First-principles data

PET-OMat-S (machine-learned potential) predicts that triclinic CdZnMgGe3As6 (#1) has a Voigt–Reuss–Hill shear modulus of 26.18 GPa, a polycrystalline Young's modulus (Hill) of 67.30 GPa, a maximum zone-centre vibrational frequency of the computational cell of 304.0 cm^-1, a mixing enthalpy with respect to C2 MgZn2Ge3As6 and C2 MgCd2Ge3As6 of 3.456 meV per atom, a νH of 0.285 and a longitudinal sound velocity vl (polycrystalline) of 4.275 km/s.

GGA-PBEsol gives monoclinic magnesium metaniobate (#12) a Voigt–Reuss–Hill shear modulus of 46.70 GPa, a polycrystalline Young's modulus (Hill) of 123.0 GPa, a νH of 0.317, a longitudinal sound velocity vl (polycrystalline) of 6.162 km/s, a shear sound speed (polycrystalline) of 3.192 km/s and a Debye temperature derived from elastic moduli of 460.6 K.

PET-OMAD-S (machine-learned potential) gives orthorhombic ordered Zr0.5Hf0.5N (#59) a Voigt–Reuss–Hill shear modulus of 145.3 GPa, a polycrystalline Young's modulus (Hill) of 366.4 GPa, a νH of 0.261, a longitudinal sound velocity vl (polycrystalline) of 6.486 km/s, a shear sound speed (polycrystalline) of 3.689 km/s and a Debye temperature derived from elastic moduli of 539.7 K.

SevenNet-0 (machine-learned potential) predicts that rhombohedral InKC2O6 (#148) has a Voigt–Reuss–Hill shear modulus of 19.21 GPa, a polycrystalline Young's modulus (Hill) of 49.85 GPa, an elastic constant C11 of 99.70 GPa, an elastic constant C12 of 32.17 GPa, an elastic constant C13 of 27.60 GPa and an elastic constant C33 of 38.49 GPa.